formula; space group; case; method; remark; result; measured
wurtzite zinc selenide; P63mc; +0.75% biaxial strain in the (0001) plane; PBEsol; -; "hole effective mass m_h* harmonically averaged over directions 0.238 m_e; total energy per atom referenced to zero strain 0.876 meV/atom; direction-averaged in-plane stress σ_ip (positive for tension) 0.970 GPa"; unstrained ZnSe (zincblende, F-43m): hole mass 0.6 m_e (300 K)
Sr3ZrTi2O9; P4/mmm; +2% biaxial strain in the (110) plane, other dimensions held; r²SCAN; doubtful; hole effective mass m_h* harmonically averaged over directions 1.776 m_e; -
AlIn2Ga3N6; Cm; +1.5% uniaxial strain along [100], other dimensions held; LDA; -; "hole effective mass m_h* harmonically averaged over directions 0.369 m_e; total energy per atom referenced to zero strain 2.537 meV/atom; axial stress under uniaxial loading (tensile positive) 4.366 GPa"; -
ordered Sr0.5Ca0.5Te; P4/mmm; -; rVV10; -; "hole effective mass m_h* harmonically averaged over directions 0.322 m_e; polycrystalline shear modulus in the Voigt-Reuss-Hill approximation 22.74 GPa; aggregate Young's modulus Y (VRH) 56.52 GPa; elastic stiffness coefficient c11 65.24 GPa; elastic stiffness coefficient c12 32.34 GPa"; -
ordered Ga0.5Al0.5P; P3m1; +1.6% uniaxial strain along [0001], other dimensions held; PBE; -; hole effective mass m_h* harmonically averaged over directions 0.301 m_e; -
NaP2BiSe6; P21; +1% biaxial strain in the (001) plane, other dimensions held; PBE; -; "hole effective mass m_h* harmonically averaged over directions 1.287 m_e; total energy per atom referenced to zero strain 0.595 meV/atom; direction-averaged in-plane stress σ_ip (positive for tension) 0.413 GPa"; -
PbF2 (lead fluoride); Fm-3m; +2.4% biaxial strain in the (001) plane, other dimensions held; PBEsol; doubtful; hole effective mass m_h* harmonically averaged over directions 4.275 m_e; -
rutile TiO2; P42/mnm; +5.4% shear strain between [110] and [001]; GFN1-xTB (tight binding); -; "hole effective mass m_h* harmonically averaged over directions 0.860 m_e; total energy per atom referenced to zero strain 8.694 meV/atom; stress in shear 5.596 GPa"; unstrained TiO2 (anatase, I41/amd): hole mass 0.8 m_e (298 K)
ordered Ge1.5Si1.5N4; Pm; -2.25% uniaxial strain along [010]; LDA; doubtful; hole effective mass m_h* harmonically averaged over directions 4.342 m_e; -
Li2NbAsO6; R3; +3% uniaxial strain along [0001]; PBEsol; doubtful; hole effective mass m_h* harmonically averaged over directions 2.594 m_e; -
Sn2Ge2SSe3; Pm; -; r2SCAN+rVV10; -; hole effective mass m_h* harmonically averaged over directions 0.432 m_e; -
AlGaHfMoO8; Cm; +2.4% biaxial strain in the (010) plane, other dimensions held; GLLB-SC; doubtful; hole effective mass m_h* harmonically averaged over directions 7.383 m_e; -
GeTi3O8; P312; -3% uniaxial strain along [0001]; LDA; doubtful; hole effective mass m_h* harmonically averaged over directions 1.734 m_e; -
LiLaHfTiO6; F-43m; at 5 GPa; PBEsol; doubtful; hole effective mass m_h* harmonically averaged over directions 1.409 m_e; -
Ag4HfS4; I-42m; -; PBEsol; -; hole effective mass m_h* harmonically averaged over directions 1.947 m_e; -
Ga5AlN6; R3; -; mBJ; -; hole effective mass m_h* harmonically averaged over directions 0.619 m_e; -
ordered Cd0.5Hg0.5S; Cm; +0.5% uniaxial strain along [100]; GLLB-SC; -; hole effective mass m_h* harmonically averaged over directions 0.259 m_e; -
HfZr3O8; P-42m; -3% biaxial strain in the (110) plane; PBEsol; doubtful; hole effective mass m_h* harmonically averaged over directions 1.572 m_e; -
Pb2ZrHfO6; P4/mmm; -; mBJ; doubtful; hole effective mass m_h* harmonically averaged over directions 0.612 m_e; -
SnLa2TiO6; R-3; -; LDA; doubtful; hole effective mass m_h* harmonically averaged over directions 0.751 m_e; -
PbCl2-type stannous chloride; -; -; r2SCAN+rVV10; -; hole effective mass m_h* harmonically averaged over directions 1.304 m_e; -
SnMoO5; P21/m; -; rev-vdW-DF2; doubtful; hole effective mass m_h* harmonically averaged over directions 2.955 m_e; -
Pb2SbBr; P3m1; -; WC; -; hole effective mass m_h* harmonically averaged over directions 0.879 m_e; -
Pb2F2ClBr; P4mm; +3% uniaxial strain along [100]; optB86b-vdW; -; hole effective mass m_h* harmonically averaged over directions 1.218 m_e; -
Pb2HfTiO6; P4mm; -; r²SCAN; -; hole effective mass m_h* harmonically averaged over directions 0.566 m_e; -
Ga3P2As; P3m1; +4.5% shear strain between [11-20] and [0001]; PBE+D3(BJ); -; hole effective mass m_h* harmonically averaged over directions 0.181 m_e; -
ordered Mo0.75W0.25Se2; Pmm2; -1.5% biaxial strain in the (010) plane; GFN1-xTB (tight binding); -; "hole effective mass m_h* harmonically averaged over directions 1.128 m_e; total energy per atom referenced to zero strain 4.737 meV/atom; direction-averaged in-plane stress σ_ip (positive for tension) -2.604 GPa"; -
CdZn3S2Se2; P3m1; -3.6% biaxial strain in the (0001) plane; LDA; doubtful: the gap is so narrow that the bands may be inverted; hole effective mass m_h* harmonically averaged over directions 0.215 m_e; -
Sn3GeSi2N8; Pm; +2% uniaxial strain along [001], other dimensions held; PBEsol+D3; doubtful; hole effective mass m_h* harmonically averaged over directions 2.049 m_e; -
Sr3HfTiO7; I4mm; +2% biaxial strain in the (110) plane, other dimensions held; r²SCAN; -; "hole effective mass m_h* harmonically averaged over directions 1.491 m_e; total energy per atom referenced to zero strain 11.03 meV/atom; direction-averaged in-plane stress σ_ip (positive for tension) 6.373 GPa"; -
Sc2Cd3SnO8; Cm; -; revTPSS; -; hole effective mass m_h* harmonically averaged over directions 3.415 m_e; -
Cu2AlGaS4; I-4; -; LDA; -; hole effective mass m_h* harmonically averaged over directions 0.450 m_e; -